Computed values

With SG4, we obtain for Rb₂SiSe₃ [P1̄] a hole mass (harmonic mean over directions) of 1.692 m_e.

Calculations on SrAg₃Al₂ [P6/mmm] with DFT-r2SCAN yield a lattice constant a of 5.791 Å, a lattice constant c of 4.269 Å, a density of 6.229 g/cm³, a mean distance to the nearest neighbour of 2.817 Å and a mean distance from Al to its 6 nearest neighbours of 2.711 Å.

Calculations on Cu3ZnO4 [P-43m] with MACE-MPA-0 (machine-learned potential) yield a volume of 11.9 Å³ per atom.

With DFT-PBEsol, we obtain for Ru3Al2Sn [P-3m1] a lowest optical phonon at the zone centre (negative if imaginary) of 142.1 cm⁻¹.